First-principles data

Q: What does r2SCAN+rVV10 give for Pt2GeO6 (#12) (remark: without LO-TO splitting)?
A: The top zone-centre optical mode is 635 cm^-1.

Task: estimate the BEEF-vdW result for LaIn2BiTe4 (#10) (+3.6% biaxial strain in the (001) plane, other dimensions held) (remark: doubtful: differences from other cells or methods may come from unequal k-meshes, smearings or other settings; without LO-TO splitting).
Answer: top zone-centre optical mode 119 cm^-1